crystal, symmetry, system, method, remark, result
"Y/Ta co-substituted Pca2₁ HfO2 (Y on 6.25% of cation sites, Ta on 6.25% of cation sites)", -, "(001) epitaxial film, 0% biaxial strain, alloy modeled by one Hf28Y2Ta2O64 SQS", DFT (LDA), not checked against measurements, calculated band-gap energy (counting any defect levels) 3.73 eV
Si3N4/GaN system (polar GaN orientations), -, Si atom (bonded to 4 N at 1.71 to 1.77 Å; 5.1 Å into the amorphous Si3N4 from the interface at the N face (000-1) of GaN) in a stack, HSE06 ΔSCF, atoms' shifts narrowly missed their lab check; one small model of the interface; the frozen core made Si's shifts 12% too large in test molecules, ΔBE(Si 2p) vs. the amorphous Si3N4 interior mean 0.03 eV
ceria (CeO2), Fm-3m, N on O's site, DFT-HSE06, r2SCAN misplaces the host's 4f levels; an unsure finite-size correction; the host's gap may be too narrow; not checked against measurements, ε(+4/+5) − Ev 1.42 eV; Ec − ε(+4/+5) 2.21 eV
surface-bound SiH3I on silicon-terminated Mo3Si(110), -, -, rev-vdW-DF2, "this method missed its lab check; some starts fell apart, so it may be short-lived", "adsorption energy, with more negative values meaning stronger binding -1.72 eV; reaction energy to form it from the gases SiH4, HI and H2 -2.38 eV"
silicon, -, "H–C complex (H(i)–C(i)), charge -1, C1 symmetry, local vibrational mode: the 2nd highest of 6, a bend or wag of H across its bond to C", RPBE at r2SCAN's lattice, -, "ω_harm (64-site cell, 1 k-point) 1039 1/cm"
attack of HCl(aq) that breaks the Si–N bond of Si(OH)3-N(SiH3)2 (a cluster representing silicon nitride), -, "3 additional explicit water molecules, 1 M preassociated etchant, alternative associative pathway, not the lowest path found", LC-ωPBE-D3(BJ)/SMD//B3LYP-D4, this method missed its lab check; ωB97M-V's Si-N barriers are far below those from measured etch rates, Δ‡G at 25 °C (greatest increase from the reactants or any preceding local minimum) 60.2 kJ mol⁻¹
Al + Ar system (two neutral atoms in free space), -, "lowest electronic state found, relative to the separated-atom limit", scalar-relativistic PBE0, not checked against measurements, E_int at R = 2.6 Å 0.291 eV; E_int at R = 2.8 Å 0.143 eV; E_int at R = 3 Å 0.063 eV; E_int at R = 3.25 Å 0.015 eV
non-crystalline InGaZnO4, -, "O atom (bonded to 2 In and 1 Ga; 3.00 Å from the defect) at an O vacancy (charge 0; the missing O was bonded to 3 In and 1 Zn; nearest metals In at 1.7 Å, Zn at 1.7 Å, In at 2.3 Å, In at 2.6 Å and Ga at 3.6 Å)", DFT-r2SCAN, such values missed their lab check; a learned potential made the glass, C_Q(¹⁷O) 5.67 MHz; quadrupole asymmetry parameter η 0.10
interstitial H in amorphous In-Ga oxide (In:Ga = 1:1), -, "180-atom sample no. 2, Fermi level at the conduction band minimum, against ½H2", DFT-HSE06, a learned potential made the glass; not checked against measurements; includes a lasting rearrangement of the glass, "minimum E_form over sites (q = -1, hydroxyl next to 2 trapped electrons) 0.61 eV"
amorphous TiO2 film surface with an areal OH density of 4.1/nm², -, "bis(acetylacetonato)dioxomolybdenum adsorbed, 1.46 nm² periodic slab model", rev-vdW-DF2//r2SCAN+rVV10, "not checked against measurements; a lower, reacted state exists; one patch of a glass that a learned potential made", "adsorption energy for molecular (undissociated) adsorption, negative if favorable -1.52 eV"
uncovered (0001) face of ruthenium, -, "N atom (in C6H18N3Ti; bonded to 2 C and Ti) of the adsorbed product of the step Ti(NMe2)4 → Ti(NMe2)3* + NMe2*, areal coverage of 0.99 per square nanometer", r2SCAN+rVV10, the product may have lower forms, shortest N–C bond length 1.44 angstrom; longest N–C bond length 1.45 angstrom; bonded N–Ti distance 1.92 angstrom; perpendicular height above the outermost heavy atom of the adsorbate-free substrate 3.6 angstrom
an isolated pair of neutral Li and Ta atoms, -, "lowest electronic state found, relative to the separate atoms", scalar-relativistic Hartree-Fock, "not checked against measurements; lacks spin-orbit coupling, which matters here", E_int at R = 2.2 Å 0.219 eV
Ca-doped SrTiO3 perovskite (4 Ca replacing Sr per 8 f.u.), -, "single SQS, (001) film under 0% biaxial strain, space group Pm, pseudocubic axes a ≤ b", DFT-PBEsol, not checked against measurements; for one orientation of the dopants, unit-cell dimension a 3.863 angstrom; b-axis lattice constant 3.863 angstrom; c lattice parameter 3.843 angstrom; V per formula unit 57.35 Å³
the reaction Ni(iPr-dad)2(g) + 4 SiH2Cl2(g) → NiSi2(s) + 4 CH3C(CH2)NH2(g) + 2 SiCl2(g) + 2 C2H4(g) + 4 HCl(g), -, "iPr-dad: 1,4-diisopropyl-1,4-diazabutadiene", ωB97M(2) with measured sublimation enthalpies and rev-vdW-DF2's formation energy of the solid, the same calculation in ωB97M-V missed its lab check, ΔHr at 298 K 6.56 eV
tetragonal copper dialuminide, "I4/mcm, #140", "vacancies created by randomly removing Al atoms, c = 11.9/100 per lattice site, or 18% relative to Al sites only", DFT-PBEsol, "the lattice partly rebuilt itself on relaxing; a cell changed shape, which a film might not allow", closest Cu···Cu contact 2.35 angstrom; closest Cu···Al contact 2.35 angstrom; closest Al···Al contact 2.54 angstrom
Al-substituted polar orthorhombic HfO2 with Al on 6.25% of cation sites and 1.56% of the O sites vacant to compensate it, -, "(001) epitaxial film, -1% biaxial strain, alloy modeled by one Hf30Al2O63 SQS", r2SCAN+rVV10, -, mean BEC of Al 3.36 e; mean BEC of Hf 5.16 e; mean BEC of O -2.56 e
single Rh adatom on β-Si3N4(10-10) with 4.5 NH2 and 4.5 NH per nm², -, "adsorption only, no surface reaction", HSE06+D3(BJ)//r2SCAN+rVV10, the same calculation in r2SCAN+rVV10 missed its lab check; an atom lies within the surface, "adatom binding energy Eb, free-atom reference (positive = bound) 1.92 eV"
elementary step CH3C(CH2)CH2* + * → CH3C(CH)CH2* + H* on Mo(110), -, -, rev-vdW-DF2, not checked against measurements, ΔE_rxn (species adsorbed separately) -0.37 eV
gas-phase negative ion formation via e⁻ + MoH5 → MoH4 + H⁻, -, -, CCSD(T)//ωB97X-D3(BJ), not checked against measurements, thermodynamic threshold energy at 0 K 1.44 eV
O vacancy with added Cl near the amorphous SiO2/amorphous InGaZnO4 interface, -, "a-InGaZnO4 side of interface 1, d = 1.3 Å", DFT-HSE06, one site in one model; a lower structure may be missing; not checked against measurements, "detachment energy of chlorine as a free atom when the Fermi level lies at the valence band edge of amorphous InGaZnO4 0.47 eV; E_bind of Cl (isolated-atom reference, positive = stable against loss of the atom), EF at mid-gap of amorphous InGaZnO4 1.78 eV; E_bind of Cl (isolated-atom reference, positive = stable against loss of the atom), EF at the amorphous InGaZnO4 CBM 3.09 eV"
"amorphous HfO2 with 6.7 OH per nm², after replacing 1.7 OH per nm² by Br", -, 1.20 nm² cell, r2SCAN+rVV10, "a rebuilt layer, which a real surface needn't reach; from a provisional projection; one patch of a glass that a learned potential made", "⟨ICOHP⟩ of Br–Hf bonds, added Br bound to 1 Hf -3.77 eV; avg. Br-Hf bond order from ICOBI, added Br on 1 Hf 0.67"
4H-silicon carbide, "P63mc, #186", "native Si interstitial (Si(i)), 4H polytype, charge +3, spin 1/2, about C3v symmetry, nucleus: C with 4 Si at 1.89 to 1.91 Å, 2.68 Å from the atom with the most spin, mean of 3 alike", PBEsol on HSE06 geometries, this charge is never the stable one, ¹³C Fermi contact term a 17.8 MHz; b(¹³C) (where A∥ = a + 2b) 3.65 MHz; Voronoi atomic spin population ρ 0.043 electrons
Si2N2O-covered Si(001), -, Si atom (bonded to 2 O at 1.59 to 1.62 Å and 2 N at 1.73 Å; bonded to the added O; 3.5 Å into the amorphous Si2N2O from the interface) at a Si dangling bond (backed by two N and one O) with added OH (charge 0; 3.9 Å into the amorphous Si2N2O from the interface) in a stack, PBEsol ΔSCF on HSE06 geometries, atoms' shifts narrowly missed their lab check; one small model of the interface; the frozen core made Si's shifts 12% too large in test molecules, Si 2p chemical shift relative to the same atom in the absence of the defect 0.21 eV; initial-state contribution to the Si 2p core-level shift relative to the same atom without the defect 0.09 eV; core-hole screening contribution to the Si 2p shift with respect to the same atom in the absence of the defect 0.12 eV
bare AlN(10-10), -, "band of the antisymmetric Al-N stretch of N bonded to two Al and Mo (mixed with the skeletal bend at Mo bonded to Cl, N and two O; one mode per cell) at the reacting site after the step MoO2Cl2 → MoO2Cl* + Cl*, slab model with a cell area of 0.9 nm²", DFT-PBEsol, not checked against measurements; the product may have lower forms, IR intensity per cell with the field normal to the surface 0.0 km/mol
clean Co(0001) single-crystal surface, -, "ordered monolayer of the phosphonic acid C4H11O3P (R-PO(OH)2 → RPO3H* + ½ H2, R = butyl), grafting density 3.81 molecules/nm², 1 per simulation cell", BEEF-vdW on rev-vdW-DF2 geometries, this kind of calculation missed its lab check; such changes were mostly too negative, work function shift relative to the uncoated surface -1.35 eV
Ti + Bi system (two neutral atoms in free space), -, "lowest electronic state found, relative to the separated-atom limit", scalar-relativistic MP2, "not checked against measurements; lacks spin-orbit coupling, which matters here", E_int at R = 1.8 Å 6.975 eV; E_int at R = 2 Å 1.405 eV; E_int at R = 2.2 Å 0.470 eV; E_int at R = 2.4 Å -0.466 eV
gaseous MnH(CO)3, -, name: tricarbonylhydridomanganese, ωB97M-V//ωB97X-D3(BJ), a ground state's spin is unsure, electronic energy of the singlet state with respect to the triplet state 0.25 eV; ΔE_elec (quintet − triplet) 0.36 eV
Zr(CH3)2Cp adsorbed on Si-terminated ZrSi2(021) (axes c < a < b), -, -, rev-vdW-DF2, -, C-C bond length of the adsorbed species 1.42 angstrom
the gas-phase reaction Ta(NtBu)(OMe)3 → Ta(NtBu)(OMe)2 + OMe, -, -, PBE0-D3(BJ), not checked against measurements, "BDE at 298 K 453.6 kJ mol⁻¹; reaction entropy ΔSr (298 K, 1 bar) 208 J/(mol K)"
gas-phase dissociation RuMeCl2 → RuCl2 + CH3, -, -, PBE0-D3(BJ)//ωB97X-D3(BJ), not checked against measurements, bond dissociation energy (BDE) at 0 K 1.90 eV
cubic aluminum arsenide, "F-43m, #216", "(111) coherent twin boundary, rotation-type twin, free-carrier density 2×10²⁰ e⁻/cm³", LDA on r2SCAN geometries, not checked against measurements, planar fault energy 12.2 mJ/m²
gaseous RhH(CO)4, -, name: tetracarbonylhydridorhodium, ωB97M-V//ωB97X-D3(BJ), not checked against measurements, vertical IE 8.87 eV; ionization energy (adiabatic) 7.91 eV; adiabatic electron affinity (rearranged anion) 0.33 eV; VDE of the rearranged anion 1.82 eV